Calculations on [Ag(NO<sub>3</sub>)<sub>2</sub>(H<sub>2</sub>O)<sub>2</sub>]- in aqueous media (roughly seesaw, singlet, ligand bound by 2 O; ligand, in any protonation state: nitrate) with B3LYP-D4/C-PCM with 12 explicit outer waters yield a mean bond length from Ag to the ligand's O of 2.458 Å, a mean bond length from Ag to water of 2.357 Å, a number of hydrogen bonds donated to the outer waters of 2 and a number of hydrogen bonds accepted from the outer waters of 8.